{"compound": "CsCoHP₃O₁₀", "space_group": "C2", "method": "r2SCAN+U", "NN H–O separation [Å]": 1.20, "NN P–O separation [Å]": 1.50, "NN Co–O separation [Å]": 1.96, "NN Cs–O separation [Å]": 3.11}
{"compound": "SrFeTeO₆", "space_group": "C2", "method": "r2SCAN+U", "NN Fe–O separation [Å]": 1.88, "NN Te–O separation [Å]": 1.89, "NN Sr–O separation [Å]": 2.52}
{"compound": "Au₃SiBi", "space_group": "Pmn2₁", "method": "DFT (r2SCAN)", "NN Au–Si separation [Å]": 2.38, "NN Au–Bi separation [Å]": 2.99}
{"compound": "CdRuCl6", "space_group": "C2/m", "method": "r2SCAN+rVV10", "NN Ru–Cl separation [Å]": 2.33, "NN Cd–Cl separation [Å]": 2.64}
{"compound": "Ba₅Mn₃O₁₂F", "space_group": "P6₃/m", "method": "r2SCAN+U", "NN Mn–O separation [Å]": 1.69, "NN Ba–O separation [Å]": 2.66, "NN Ba–F separation [Å]": 3.07}
{"compound": "Rb₂K₃InI₆", "space_group": "C2/m", "method": "r2SCAN+rVV10", "NN K–I separation [Å]": 3.48, "NN In–I separation [Å]": 3.53, "NN Rb–I separation [Å]": 3.59}
{"compound": "BaV₂O₆", "space_group": "P-31m", "method": "DFT (r2SCAN)", "NN V–O separation [Å]": 1.86, "NN Ba–O separation [Å]": 2.72}
{"compound": "YPt₁₀Bi", "space_group": "Pmmm", "method": "DFT (r2SCAN)", "distance between nearest platinum atoms [Å]": 2.63, "NN Pt–Bi separation [Å]": 3.06, "NN Y–Pt separation [Å]": 3.07}
{"compound": "Na₃Cr₂USe₆", "space_group": "C2/m", "method": "DFT (r2SCAN)", "NN Cr–Se separation [Å]": 2.63, "NN U–Se separation [Å]": 2.85, "NN Na–Se separation [Å]": 2.87}
{"compound": "Li₃InBr₆", "space_group": "C2/c", "method": "r2SCAN+rVV10", "NN In–Br separation [Å]": 2.67, "NN Li–Br separation [Å]": 2.67}
{"compound": "MnCu₂Zn", "space_group": "Fm-3m", "method": "DFT (r2SCAN)", "NN Cu–Zn separation [Å]": 2.55, "NN Mn–Cu separation [Å]": 2.55}
{"compound": "Zr4MnPd", "space_group": "P4/mcc", "method": "DFT (r2SCAN)", "distance between nearest manganese atoms [Å]": 2.68, "distance between nearest palladium atoms [Å]": 2.68, "NN Zr–Mn separation [Å]": 2.83}
{"compound": "Sr₃La₂UAs₆", "space_group": "C2/m", "method": "r2SCAN+rVV10", "NN U–As separation [Å]": 2.79, "NN La–As separation [Å]": 3.05, "NN Sr–As separation [Å]": 3.11}
{"compound": "Sr₅In₂", "space_group": "Ibam", "method": "DFT (r2SCAN)", "NN Sr–In separation [Å]": 3.40}
{"compound": "MgAg₈Sn₂", "space_group": "C2/m", "method": "DFT (r2SCAN)", "distance between nearest silver atoms [Å]": 2.86, "NN Ag–Sn separation [Å]": 2.87, "NN Mg–Ag separation [Å]": 2.92}
{"compound": "ScMg₂SnC", "space_group": "P4/mmm", "method": "DFT (r2SCAN)", "NN Mg–C separation [Å]": 2.21, "NN Sc–C separation [Å]": 2.27, "NN Sc–Sn separation [Å]": 3.13}
{"compound": "Sc4CBi2N", "space_group": "P-3m1", "method": "DFT (r2SCAN)", "NN Sc–N separation [Å]": 2.27, "NN Sc–C separation [Å]": 2.30, "NN Sc–Bi separation [Å]": 3.14}
{"compound": "Mg₂PdAu₄", "space_group": "I4/mmm", "method": "DFT (r2SCAN)", "distance between nearest gold atoms [Å]": 2.78, "NN Mg–Pd separation [Å]": 2.78}
{"compound": "Cs2OsBr2F4", "space_group": "Fmmm", "method": "r2SCAN+rVV10", "NN Os–F separation [Å]": 1.91, "NN Os–Br separation [Å]": 2.49, "NN Cs–F separation [Å]": 3.27}
{"compound": "ordered W₀.₂₅Mo₀.₇₅Se₀.₅S₁.₅", "space_group": "P-6m2", "method": "r2SCAN+rVV10", "NN Mo–S separation [Å]": 2.41, "NN W–S separation [Å]": 2.41, "NN Mo–Se separation [Å]": 2.51}
{"compound": "La6Ge2SbTe3", "space_group": "C2/m", "method": "r2SCAN+rVV10", "NN La–Ge separation [Å]": 3.05, "NN La–Sb separation [Å]": 3.19, "NN La–Te separation [Å]": 3.25}
{"compound": "ScCu₂In", "space_group": "P6₃/mmc", "method": "DFT (r2SCAN)", "distance between nearest copper atoms [Å]": 2.32, "NN Cu–In separation [Å]": 2.64, "NN Sc–Cu separation [Å]": 2.70}
{"compound": "AgAuSe", "space_group": "Cc", "method": "r2SCAN+rVV10", "NN Au–Se separation [Å]": 2.43, "NN Ag–Se separation [Å]": 2.56}
{"compound": "Na₈VP₄", "space_group": "Fd-3m", "method": "DFT (r2SCAN)", "NN V–P separation [Å]": 2.36, "NN Na–V separation [Å]": 2.88, "NN Na–P separation [Å]": 2.95}